## PdSrGe₃ (I4mm, tetragonal)
r²SCAN results
density of states within about 0.4 eV of the Fermi level: 0.319 states/eV per atom

## Zr2Te3Se (Cm)
MACE-MPA-0 (machine-learned potential) results
shear modulus (Hill average): 27.70 GPa
Young's modulus (Hill average): 68.83 GPa
highest zone-centre vibration of the computed cell: 175.1 cm⁻¹
energy of mixing from ZrTe2 and ZrSe2 in the C2/m structure: 5.674 meV/atom
Poisson's ratio (Hill average): 0.242
longitudinal speed of sound in a polycrystal: 3.417 km/s

## (001)-oriented Nb₃N surface (Pnma, orthorhombic), film thickness 8.1 Å
r2SCAN+SOC results
density of states within about 0.2 eV of the Fermi level: 0.720 states/eV per atom

## TaAlB (Cmcm), (001) surface, 6.2 Å film
r2SCAN+SOC results
work function: 4.22 eV

## Ni₈Co₄Y (C2/m, monoclinic)
BEEF-vdW results
density of states within about 0.4 eV of the Fermi level: 1.378 states/eV per atom
spin polarisation near the Fermi level: -67.95 %
largest spin moment on one atom: 1.589 μB

## AgSe₂NbO₇ (Cmcm, orthorhombic), Te substituting for Se, 1 out of 8
r2SCAN+D3(BJ) results
lattice constant a: 10.70 Å
lattice constant b: 7.832 Å
lattice constant c: 7.303 Å
mean distance from the doped site to its 3 nearest neighbours: 1.897 Å
change in volume per atom: 0.509 %

## Zn₂CdMg₃S₆ (Cm, monoclinic), Bi substituting for Mg (site 1 of 3), 1 out of 9
PET-OMat-S (machine-learned potential) results
substitution energy: 3.61 eV

## In₂PdHf (P4/mmm, tetragonal), neutral In antisite on the Pd site, 32-atom cell, chemical potentials of the pure elements
MS-PBEl results
remark: doubtful: it includes the strain energy of another functional's geometry
defect formation energy: 2.06 eV

## GaRuMg, thin (100)-oriented layer, thickness: approx. 10 Å, indexing: ordered cell, substitution: In for outermost Ga
PBEsol results
density of states within about 0.2 eV of the Fermi level: 0.753 states/eV per atom

## A15 Mo3Al (Pm-3n), Si substituting for Al, 1 in 8
HSE06 results
remark: doubtful: it includes the strain energy of another functional's geometry
substitution energy: -0.41 eV

## Bi₃SbW₂O₁₂ (Cm, monoclinic)
PET-OMAD-S (machine-learned potential) results
volume: 13.6 Å³ per atom

## Sn₂Al₃PtCa₃, thin (10-10)-oriented layer, thickness ≈ 12 Å, indices referred to the ordered cell
mBEEF results
computed band gap: 0.00 eV